{"compound": "In₃AlSbAs₃", "space_group": "Pmm2", "system": "on the lattice of In3AlSbP3", "method": "DFT-PBEsol", "remark": "without LO-TO splitting", "top zone-centre optical mode [cm⁻¹]": 366}
{"compound": "Rb₂WOCl₅", "space_group": "I4mm", "method": "DFT-r2SCAN", "remark": "without LO-TO splitting", "top zone-centre optical mode [cm⁻¹]": 970}
{"compound": "ordered Hg₀.₂Zn₀.₈S", "space_group": "I4̄", "system": "+1.6% biaxial strain in the (001) plane", "method": "DFT-r2SCAN", "remark": "without LO-TO splitting", "top zone-centre optical mode [cm⁻¹]": 319}
{"compound": "Pd5AuCu2", "space_group": "I4/mmm", "method": "DFT-PBEsol", "remark": "without LO-TO splitting", "top zone-centre optical mode [cm⁻¹]": 257}
{"compound": "TiTa4Mo", "space_group": "C2/m", "system": "+1.5% uniaxial strain along [100]", "method": "PET-OMat-S (machine-learned potential)", "remark": "without LO-TO splitting", "top zone-centre optical mode [cm⁻¹]": 224}
{"compound": "MgZn4SSe4", "space_group": "R3m", "method": "PET-OMat-S (machine-learned potential)", "remark": "without LO-TO splitting", "top zone-centre optical mode [cm⁻¹]": 326}
{"compound": "ordered YP₀.₂₅Sb₀.₇₅", "space_group": "Cmmm", "system": "on the lattice of Sc4PSb3", "method": "PET-OMat-S (machine-learned potential)", "remark": "without LO-TO splitting", "top zone-centre optical mode [cm⁻¹]": 289}
{"compound": "Ti4MoWC4", "space_group": "Pm", "system": "-0.75% biaxial strain in the (001) plane", "method": "DFT-PBEsol", "remark": "without LO-TO splitting", "top zone-centre optical mode [cm⁻¹]": 719}
{"compound": "ordered Mg₀.₅Zn₀.₅S", "space_group": "I4̄2d", "system": "+2% uniaxial strain along [110]", "method": "DFT-r2SCAN", "remark": "without LO-TO splitting", "top zone-centre optical mode [cm⁻¹]": 349}
{"compound": "Zn6S3Se2Te", "space_group": "P3m1", "method": "DFT-PBEsol", "remark": "without LO-TO splitting", "top zone-centre optical mode [cm⁻¹]": 327}
{"compound": "Y₈Si₅C", "space_group": "I4̄", "system": "-1.2% biaxial strain in the (001) plane", "method": "PET-OMat-S (machine-learned potential)", "remark": "without LO-TO splitting", "top zone-centre optical mode [cm⁻¹]": 372}
{"compound": "HfRhPtAl", "space_group": "I4̄m2", "method": "DFT-PBEsol", "remark": "without LO-TO splitting", "top zone-centre optical mode [cm⁻¹]": 299}
{"compound": "RuPt2CuAl2", "space_group": "P-4m2", "method": "PET-MAD-S 1.6 (machine-learned potential)", "remark": "without LO-TO splitting", "top zone-centre optical mode [cm⁻¹]": 333}
{"compound": "Ba2LuO3Cl", "space_group": "P4/nmm", "method": "MACE-MPA-0 (machine-learned potential)", "remark": "without LO-TO splitting", "top zone-centre optical mode [cm⁻¹]": 554}
{"compound": "Cu₅Au", "space_group": "C2/m", "method": "DFT-PBEsol", "remark": "without LO-TO splitting", "top zone-centre optical mode [cm⁻¹]": 241}
{"compound": "ordered Hg₀.₂₅Cd₀.₇₅S", "space_group": "R3m", "system": "on the lattice of HgZn3S4", "method": "DFT-PBEsol", "remark": "without LO-TO splitting", "top zone-centre optical mode [cm⁻¹]": 388}